Computed values

CsLaZr₂O₆ (space group Amm2) / BLYP (remark: doubtful) / electron effective mass 0.84 m₀
Ge₂SbScTe₅ (space group P3m1) / rev-vdW-DF2 (remark: doubtful) / electron effective mass 0.55 m₀
cubic calcium hafnate, under 9 GPa / DFT-PBEsol / electron effective mass 0.47 m₀
Pb₂SnSe₂Te (space group I4mm) / DFT-PBEsol (remark: doubtful: the gap is so narrow that the bands may be inverted) / electron effective mass 0.16 m₀
BeZnO2 (space group I-42d) / DFT-PBE / electron effective mass 0.36 m₀
ordered Sr₀.₅Ca₀.₅CO₃ (space group Pmc2₁), biaxially strained by +1.5% in the (001) plane / DFT-PBE / electron effective mass 1.22 m₀
InNbC₂ (space group P6₃mc) / DFT-PBEsol / electron effective mass 0.50 m₀
ordered AlP₀.₅As₀.₅ (space group R3m) / revPBE / electron effective mass 0.33 m₀
Ge4SSe3 (space group Pm), +1% biaxial strain in the (001) plane, other dimensions held / rev-vdW-DF2 / electron effective mass 0.26 m₀
AlBN₂ (space group P6̄m2) / DFT (r2SCAN) / electron effective mass 0.87 m₀
magnesium hafnate (space group R3m), at the lattice parameters of MgTiO₃ / DFT-PBE / electron effective mass 0.37 m₀
Pb₂TiSnO₆ (space group P4mm) / RPBE / electron effective mass 0.79 m₀
Si₂GeN₄ (space group P2₁/m), biaxially strained by +1.2% in the (100) plane / GFN1-xTB (tight binding) / electron effective mass 0.91 m₀
WMo3Se2Te6 (space group P-6m2) / WC / electron effective mass 0.56 m₀
ordered AlP₀.₇₅As₀.₂₅ (space group R3m), uniaxial [11̄00] strain of -3%, laterally clamped / DFT-PBE / electron effective mass 0.33 m₀
gallium nitride (space group P6₃/mmc) / DFT (LDA) / electron effective mass 0.18 m₀; vs expt.: GaN (wurtzite, P63mc): electron mass 0.2 m_e (at band edge)
Ga₂AlPAs₂ (space group I4̄m2) / DFT-PBE / electron effective mass 0.07 m₀
Ag₂BiGaO₄ (space group P3̄m1) / DFT (LDA) / electron effective mass 0.39 m₀
ordered GeSe₀.₇₅Te₀.₂₅ (space group Pm) / DFT (LDA) (remark: doubtful) / electron effective mass 0.27 m₀
AlGaO3 (space group R3c) / GLLB-SC / electron effective mass 0.38 m₀
TiWO5 (space group Pmc21), +2.25% shear strain between [001] and [010] / DFT-PBE (remark: doubtful: the cell may not be fully relaxed) / electron effective mass 1.01 m₀
h-BN (space group P63/mmc), -2% biaxial strain in the (0001) plane / DFT (LDA) / electron effective mass 0.50 m₀
Ba₃ZrTi₂O₉ (space group P4mm) / DFT (r2SCAN) / electron effective mass 0.71 m₀
GaAl₆P₇ (space group Cm), biaxially strained by -3% in the (010) plane / DFT (r2SCAN) / electron effective mass 0.33 m₀